We ran PBE0-D3(BJ)/SMD//B3LYP-D4 on the GeF3-NH2 + H3O⁺ acid hydrolysis reaction (aq, Ge–N cleavage, cluster model of oxidized Ge nitride surface) (1 M etchant, 3 more waters treated explicitly, associative channel) (remark: this method missed its lab check) and found that its ΔG‡ at 25 °C (maximum rise in G from the reactants or any prior minimum) is 98.9 kJ/mol and its decadic logarithm of the Eyring–Polanyi rate per bond in s⁻¹ at 25 °C with etchant at 1 mol dm⁻³ is -4.5.
When the recoil ejection of F from the surface of pristine Ge(100) in the p(2×2) buckled-dimer reconstruction after an uptake of 6.3 F atoms nm⁻² (single recoil event of 5.165 eV, outermost F knocked outward at 0° to the surface normal, 1 F-Ge bond to the substrate, 1.28 nm² supercell at 0 K) is calculated with r2SCAN molecular dynamics, the maximum restoring force on the F atom is 3.55 eV/Å, the height of the F atom above its initial position when the force peaks is 0.53 Å, the zenith angle of the direction of travel as the ejected F clears the surface is 24 °, the in-plane kinetic energy of F on leaving the surface is 0.09 eV, the instantaneous kinetic energy of the substrate atoms as the F breaks clear is 0.18 eV and the Δr_max of the slab atoms as the ejected F comes clear is 0.44 Å.
We ran DD-r2SCAN on Fe on Y's site in cubic Y2O3 (space group Ia-3) (in its lowest form at each charge) (remark: not checked against measurements) and found that its E(+/0) - E_VBM is 1.25 eV, its ∂(ε(+1/0) − E_VBM)/∂P is 16 meV/GPa and its d(E_C − E_T)/dp, +1/0 level is 13 meV/GPa.
We ran r2SCAN+rVV10 on the band of the bend of OH bonded to Hf (one mode per cell) at the reacting site before the step O-H* + SiCl4 → O-SiCl3* + HCl on hydroxylated monoclinic HfO2(-111), with 2.3 terminal OH and 2.3 bridging OH per nm² (1.3 nm² cell) and found that its weight of the assigned motion in the band is 79 %.
When an O atom (bonded to 2 In and 2 Zn; 3.31 Å from the defect) at an O vacancy holding one H (charge +1; as H on metal; the missing O was bonded to 2 In and 2 Zn; nearest metals Zn at 2.0 Å, In at 2.1 Å, In at 2.4 Å, Zn at 2.5 Å and Zn at 3.5 Å) in amorphous multicomponent oxide with In, Ga and Zn cations in a mole ratio of 2:1:3 is calculated with LAK on r2SCAN geometries (remark: such values missed their lab check; a learned potential made the glass), the NQCC C_Q for ¹⁷O is 3.09 MHz.
We ran HISS on a C dangling bond (backed by three Si, a C adatom over a second-layer C) with added OH near the interface of SiO2 on the polar faces of 4H-SiC (0.4 Å into the amorphous SiO2 from interface 1, the Si face, (0001), of 4H-SiC against SiO2) (remark: one site in one model; a lower structure may be missing; the defect moves or rebonds away from this site; its depth differs with its charge; the same calculation in HSE06 missed its lab check) and found that its position of the +2/0 charge transition level relative to the valence-band maximum of 4H-SiC is 1.10 eV.
We ran HSE06 on interstitial H near the interface of Al2SiO5 on GaN(0001) (2.5 Å into the amorphous Al2SiO5 from interface 1, the Ga face, (0001), of GaN against Al2SiO5, bonded to 1 O at charge +1, bonded to 1 Al + 1 Si at charge -1) (remark: one site in one model; one charge is only metastable; this method missed its lab check) and found that its (+1/0) charge transition level above the VBM of GaN is 5.29 eV, its distance below the GaN CBM of the Fermi level at which charge states +1 and 0 have equal formation energy is -2.08 eV, its +1/0 CTL referenced to the VBM of amorphous Al2SiO5 is 6.11 eV and its E_CBM(a-Al2SiO5) − ε(+1/0) is -0.40 eV.
When a surface W atom (bonded to 2 O and 10 W, and to O of the adsorbate; 1.1 Å below the adsorbate-free surface's top heavy atom) beside the adsorbed product of the step MeOH → OMe* + H* (MeOH dissociates at a bond to H) on W(110), with half a layer of O in threefold hollows (2×1) (coverage 0.88 per nm²) is calculated with RPBE ΔSCF on r2SCAN+rVV10 geometries (remark: its lab check passed, but had no case like this; the product may have lower forms), the E_B(W 4f7/2) (E_F = 0, calibrated to one experimental line) is 31.90 eV and the W 4f7/2 BE shift from the substrate signal is 0.51 eV.
We ran RPBE//r2SCAN+rVV10 on CoSi2(111) with an Si-Co-Si surface trilayer, originally bare, with an adsorbed Br density of 8.2 atoms nm⁻² (1.10 nm² supercell) and found that its WF is 5.25 eV and its change in work function from the unmodified surface is 0.20 eV.
We ran DD-PBE0 on r2SCAN geometries on an extra Ru atom in amorphous Ge2As3Se5 (charge -1, Fermi level at mid-gap, mean over cells' lowest sites) (remark: not checked against measurements; a learned potential made the glass; the guest binds to a flaw of the glass in some cells; the glass settled further in some cells) and found that its solution energy with a gas-phase Ru atom as reference is -5.79 eV.
We ran HISS on a vacancy of Ti in tetragonal SrTiO3 (space group I4/mcm) (net spin 0 μB at charge 0 and 1 μB at charge -1, in a metastable form at charge 0) (remark: a lower electronic state was found; one charge is never the lowest (negative U); depends on the cell's size; may include a distortion of the host itself; such values missed their lab check) and found that its relaxation energy in charge state 0, from the equilibrium geometry of charge state -1 is 1.28 eV, its Huang–Rhys factor in charge state 0, starting from the geometry of charge state -1 is 48, its ħω_eff, charge state q = 0, along the 0/-1 configuration coordinate is 22 meV, its relaxation energy in charge state -1, from the equilibrium geometry of charge state 0 is 1.60 eV, its Huang–Rhys factor in charge state -1, starting from the geometry of charge state 0 is 50 and its ħω_eff, charge state q = -1, along the 0/-1 configuration coordinate is 27 meV.
When NbCl5 adsorbed on Si-terminated NbSi2(10-12) precovered with 7.8 Cl per nm² (supercell area of 1.53 nm²) is calculated with r2SCAN+rVV10//rev-vdW-DF2 (remark: the same calculation in rev-vdW-DF2 missed its lab check on clean surfaces; the surface itself rearranges; the layer has a lower arrangement that the search missed), the adsorption energy (negative values indicate binding) is -0.48 eV.
When SiHCl3 adsorbed on Ni/Si-terminated NiSi(111) precovered with 0.6 iPr-dad per nm² (1.54 nm² cell, iPr-dad: 1,4-diisopropyl-1,4-diazabutadiene) is calculated with rev-vdW-DF2 (remark: this method missed its lab check on clean surfaces), the adsorption energy (negative values indicate binding) is -0.52 eV.
When the band of the Mo-Cl stretch of Cl bonded to Mo (mixed with the torsion of OH bonded to Si; skeletal bend at Mo bonded to Cl and three O; one mode per cell) at the reacting site after the step O-H* + MoO2Cl2 → O-MoO2Cl* + HCl on (111) face of silicon with one OH grafted onto each outermost silicon atom (1.2 nm² surface cell) is calculated with PBEsol (remark: not checked against measurements; an idealized termination; the product may have lower forms; rough, from few k-points), the in-plane IR intensity per cell (x + y) is 20 km/mol.
We ran r2SCAN+rVV10 on the band of the Ga-O stretch of OH bonded to Ga (one mode per cell) at the reacting site after the step O-H* + Si(OEt)4 → O-Si(OEt)3* + EtOH on amorphous InGaZnO4 with 6.9 OH per nm² (1.2 nm² cell) (remark: not checked against measurements; one small patch, and a learned potential made the glass; the product may have lower forms) and found that its infrared intensity per cell for polarization perpendicular to the surface is 15 km/mol.
When Si-O bond breaking by H2O in the water-solvated Si(OH)2F-OSi(OH)3 cluster model of SiO2 (pure water, 2 explicit water molecules added, via the associative pathway) is calculated with ωB97M-V/C-PCM//B3LYP-D4 (remark: this method missed its lab check), the free energy of the product complex with respect to the isolated reactants at 25 °C is 20.3 kJ/mol.